Calculated properties

Tb<sub>2</sub>Ba<sub>3</sub>O<sub>5</sub>Cl<sub>2</sub> (space group I4/mmm), holes; DFT-HSE06; S at carrier concentration 1e+18 cm⁻³ and T = 600 K: 748 uV/K; S at carrier concentration 1e+19 cm⁻³ and T = 600 K: 550 uV/K; S at carrier concentration 1e+20 cm⁻³ and T = 600 K: 353 uV/K; S at carrier concentration 1e+21 cm⁻³ and T = 600 K: 170 uV/K
CaGa2O4 (space group Ama2), electrons; r2SCAN + spin-orbit coupling; S at carrier concentration 1e+18 cm⁻³ and T = 600 K: -460 uV/K; S at carrier concentration 1e+19 cm⁻³ and T = 600 K: -266 uV/K; S at carrier concentration 1e+20 cm⁻³ and T = 600 K: -101 uV/K
antiperovskite Li3OBr (space group Pm-3m), holes; HSE06 + spin-orbit coupling; S at carrier concentration 1e+18 cm⁻³ and T = 600 K: 792 uV/K; S at carrier concentration 1e+19 cm⁻³ and T = 600 K: 593 uV/K; S at carrier concentration 1e+20 cm⁻³ and T = 600 K: 397 uV/K; S at carrier concentration 1e+21 cm⁻³ and T = 600 K: 214 uV/K
Ti<sub>2</sub>La<sub>2</sub>O<sub>5</sub>Se<sub>2</sub> (space group C2/m), holes; r2SCAN + spin-orbit coupling (remark: The undoped crystal's own electrons and holes change the coefficient by 10 μV/K or more up to 10¹⁸ per cm³ at 900 K, and the second set's often at heavier doping and lower temperature too. Those values hang on the gap, and on giving electrons and holes the same relaxation time. r2SCAN usually makes a gap too narrow. HSE06 gives these bands a gap of 1.50 eV); S at carrier concentration 1e+18 cm⁻³ and T = 600 K: 545 uV/K; S at carrier concentration 1e+19 cm⁻³ and T = 600 K: 348 uV/K; S at carrier concentration 1e+20 cm⁻³ and T = 600 K: 157 uV/K; S at carrier concentration 1e+21 cm⁻³ and T = 600 K: 64 uV/K
CoP<sub>3</sub> (space group Im-3), conduction electrons; HSE06 + spin-orbit coupling; S at carrier concentration 1e+18 cm⁻³ and T = 600 K: 26 uV/K; S at carrier concentration 1e+19 cm⁻³ and T = 600 K: -247 uV/K; S at carrier concentration 1e+20 cm⁻³ and T = 600 K: -228 uV/K; S at carrier concentration 1e+21 cm⁻³ and T = 600 K: -118 uV/K
InS (space group I4/mmm), holes; r2SCAN + spin-orbit coupling (remark: The undoped crystal's own electrons and holes change the coefficient by 10 μV/K or more up to 10¹⁹ per cm³ at 600 K and up to 10²⁰ at 900 K, and the second set's often at heavier doping and lower temperature too. Those values, of which some even have their sign reversed, hang on the gap, and on giving electrons and holes the same relaxation time. r2SCAN usually makes a gap too narrow. HSE06 gives these bands a gap of 0.63 eV); S at carrier concentration 1e+18 cm⁻³ and T = 600 K: 76 uV/K; S at carrier concentration 1e+19 cm⁻³ and T = 600 K: 299 uV/K; S at carrier concentration 1e+20 cm⁻³ and T = 600 K: 179 uV/K; S at carrier concentration 1e+21 cm⁻³ and T = 600 K: 75 uV/K
CuBaAs (space group P-6m2), holes; r2SCAN + spin-orbit coupling (remark: The undoped crystal's own electrons and holes change the coefficient by 10 μV/K or more up to 10¹⁸ per cm³ at 300 K, up to 10¹⁹ at 600 K and up to 10²⁰ at 900 K, and the second set's often at heavier doping and lower temperature too. Those values hang on the gap, and on giving electrons and holes the same relaxation time. r2SCAN usually makes a gap too narrow. HSE06 gives these bands a gap of 0.55 eV); S at carrier concentration 1e+18 cm⁻³ and T = 600 K: 108 uV/K; S at carrier concentration 1e+19 cm⁻³ and T = 600 K: 125 uV/K; S at carrier concentration 1e+20 cm⁻³ and T = 600 K: 132 uV/K; S at carrier concentration 1e+21 cm⁻³ and T = 600 K: 50 uV/K
Ca<sub>5</sub>B<sub>3</sub>O<sub>9</sub>F (space group Cm), holes; HSE06 + spin-orbit coupling; S at carrier concentration 1e+18 cm⁻³ and T = 600 K: 760 uV/K; S at carrier concentration 1e+19 cm⁻³ and T = 600 K: 562 uV/K; S at carrier concentration 1e+20 cm⁻³ and T = 600 K: 364 uV/K; S at carrier concentration 1e+21 cm⁻³ and T = 600 K: 164 uV/K
ordered Mg<sub>0.5</sub>Zn<sub>0.5</sub>Se (space group P3m1), holes; r2SCAN + spin-orbit coupling; S at carrier concentration 1e+18 cm⁻³ and T = 600 K: 636 uV/K; S at carrier concentration 1e+19 cm⁻³ and T = 600 K: 439 uV/K; S at carrier concentration 1e+20 cm⁻³ and T = 600 K: 250 uV/K; S at carrier concentration 1e+21 cm⁻³ and T = 600 K: 97 uV/K
cubic SnCa<sub>2</sub>, conduction electrons; HSE06 + spin-orbit coupling; S at carrier concentration 1e+18 cm⁻³ and T = 600 K: -560 uV/K; S at carrier concentration 1e+19 cm⁻³ and T = 600 K: -364 uV/K; S at carrier concentration 1e+20 cm⁻³ and T = 600 K: -180 uV/K; S at carrier concentration 1e+21 cm⁻³ and T = 600 K: -60 uV/K
trirutile-type Al<sub>2</sub>TeO<sub>6</sub>, conduction electrons; r2SCAN + spin-orbit coupling; S at carrier concentration 1e+18 cm⁻³ and T = 600 K: -484 uV/K; S at carrier concentration 1e+19 cm⁻³ and T = 600 K: -290 uV/K; S at carrier concentration 1e+20 cm⁻³ and T = 600 K: -119 uV/K
MgCu<sub>2</sub>SiSe<sub>3</sub>S (space group Cm), conduction electrons; HSE06 + spin-orbit coupling; S at carrier concentration 1e+18 cm⁻³ and T = 600 K: -379 uV/K; S at carrier concentration 1e+19 cm⁻³ and T = 600 K: -192 uV/K; S at carrier concentration 1e+20 cm⁻³ and T = 600 K: -70 uV/K